Simulation summary

Crystal, Symmetry, Case, Functional, Remark, Result, experiment
Ge5S4Se6, C2/m, -, rev-vdW-DF2, -, volume 21.7 Å³/atom, -
MgAt2, I-42d, -, HSE06, -, electron effective mass 0.25 m_e, -
Y2S3, Ia-3, -, r2SCAN, -, formation energy -2.43 eV/atom, "Y2S3 (P21/m): formation enthalpy = -1180 kJ/mol, or -2.446 eV/atom (298 K)"
Cr5B3, I4/mcm, -, LDA, -, density of states within about 0.4 eV of the Fermi level 0.816 states/eV per atom, -
Pt5SSe4Te5, P3m1, -, LDA, doubtful: it includes the strain energy of another functional's geometry, formation energy -0.31 eV/atom, -
HfMo3Cr2N6, P3m1, -, optB88-vdW, -, calculated band gap 0.00 eV, -
SiS2, I4/mcm, cell parameters taken from SiSe2, PBEsol+D3(BJ), doubtful: it relaxed to a cell whose proportions differ from the given one's by over 8%, electron effective mass 0.55 m_e, -
Ni3Sb, P63/mmc, under an applied pressure of 15 GPa, PBEsol, -, density of states within about 0.2 eV of the Fermi level 0.697 states/eV per atom, -
YFeO3, R-3c, -, SCAN+rVV10, -, density of states within about 0.2 eV of the Fermi level 0.193 states/eV per atom; spin polarisation near the Fermi level -14.93 %; largest spin moment on one atom 4.132 μB, -
MnNiS2O8, P-3m1, -, MS2, -, largest spin moment on one atom 4.610 μB, -
Ag5Zn3, Amm2, -, PET-OMat-S (machine-learned potential), without LO-TO splitting, highest zone-center phonon 173 cm-1, -
NpPd5Al2, I4/mmm, -, PBEsol, not the ground state, lattice constant a 4.112 Å; lattice constant c 14.80 Å; density 10.93 g/cm³; mean distance to the nearest neighbour 2.645 Å, -
Cs2UO4, Cmmm, uniaxially strained by +3% along [100], r2SCAN, -, calculated smallest direct gap 2.282 eV, -
Sn2CdHgSe4, P2/m, cell parameters taken from Sn2CdHgS4, HSE06, -, calculated band gap 0.00 eV, -
SnSiO4, P63, -, rigid-ion Morse (force field), doubtful, volume 22.5 Å³/atom, -
Cs2MoI6, P-3m1, -, HSE06, doubtful: it includes the strain energy of another functional's geometry, formation energy -0.99 eV/atom, -
YAlGaN3, Imm2, cell parameters taken from YScGaN3, r2SCAN, -, hole mass (harmonic mean over directions) 0.528 m_e, -
Fe2Pt3Pd7, C2/m, cell parameters taken from Fe2Pt3Ni7, SevenNet-l3i5 (machine-learned potential), -, bulk modulus 597 GPa, -
La2TaNbO8, C2, -, SevenNet-l3i5 (machine-learned potential), -, bulk modulus 111 GPa, -
CsRbAgP, P21/m, -, MACE-MPA-0 (machine-learned potential), -, volume 33.6 Å³/atom, -
ScAl3S4F4, P3m1, -, HSEsol, -, electron effective mass 0.83 m_e, -
CeZnGe, P63/mmc, -, r2SCAN, doubtful, shear modulus (Hill average) 57.25 GPa; Young's modulus (Hill average) 136.0 GPa; elastic constant C11 169.4 GPa; elastic constant C12 38.29 GPa; elastic constant C13 38.15 GPa; elastic constant C33 102.1 GPa, -
pyrochlore Lu2V2O7, -, ferromagnetic, PBEsol, -, volume 10.9 Å³/atom, -
Ca2Hf2S3O3, Fmm2, -, AM05+U, -, calculated smallest direct gap 1.574 eV, -